DFT results

crystal & symmetry & method & G-modulus [GPa] & tensile modulus [GPa] \\
\hline
MgSc2HfTe6 & I41/amd & r2SCAN+rVV10 & 16 & 42 \\
Y7Ir16SbO48 & P-31m & r²SCAN & 59 & 155 \\
Ca3BiCuTi3O12 & P1, #1 & r²SCAN & 89 & 226 \\
Mg2Zr3N5 & Cmmm, #65 & r²SCAN & 160 & 386 \\
sodium metasilicate & Cmc2_1, #36 & r²SCAN & 38 & 95 \\
WCr & Pm-3m, #221 & r²SCAN & 144 & 372 \\
Y2ThNi2 & C2/m, #12 & r²SCAN & 29 & 77 \\
Ba4Lu2ScHO7I2 & I4mm, #107 & r²SCAN & 27 & 65 \\
TiGeBi & P4/nmm, #129 & r²SCAN & 71 & 171 \\
La11Cr4ThN20 & P4, #75 & r²SCAN & 71 & 178 \\
LaNiGe & P4/nmm, #129 & r²SCAN & 22 & 60 \\
RbNi6In4 & P-3m1, #164 & r2SCAN+rVV10 & 30 & 75 \\
TaNi5PdTe2 & C2/m, #12 & r²SCAN & 33 & 91 \\
Y3Si2As & Pmmn, #59 & r²SCAN & 60 & 145 \\
chalcopyrite BeCN2 & I-42d & r²SCAN & 308 & 706 \\
TlRh2O4 & P2_1/m, #11 & r²SCAN & 28 & 76 \\
GdFeSc30Te16Se32 & Fmm2, #42 & r2SCAN+rVV10 & 31 & 77 \\
NaTlCu12Al16Th2O48 & Fm-3, #202 & r²SCAN & 138 & 344 \\
NaTi2(AsO4)3 & R-3c, #167 & r²SCAN & 47 & 122 \\
LuRhO3 & R3c, #161 & r²SCAN & 57 & 155 \\
BaYS2 & R-3m, #166 & r²SCAN & 42 & 103 \\
Mo2O5 & C2/m & r2SCAN+U & 44 & 114 \\
Sc2TeI4 & Im-3m & r2SCAN+rVV10 & 14 & 34 \\
TiWO5 & C2/m, #12 & r2SCAN+rVV10 & 65 & 158 \\
B7AsO12 & P-1, #2 & r²SCAN & 18 & 45 \\
PbTi2O6 & C2/m, #12 & r2SCAN+U & 66 & 173 \\
HfTa2Ge & P4_2/n, #86 & r2SCAN+rVV10 & 85 & 221 \\
Li3Ti3W5Os5Ir3Si8 & Amm2, #38 & r²SCAN & 99 & 260 \\
Cu2GaS3 & Fdd2, #43 & r²SCAN & 32 & 86 \\
HoRh2P2 & I4/mmm & r²SCAN & 56 & 152 \\
Ta5Ge3 & I4/mcm, #140 & r²SCAN & 119 & 302 \\
Na4P2Se6 & C2/m & r2SCAN+rVV10 & 11 & 28 \\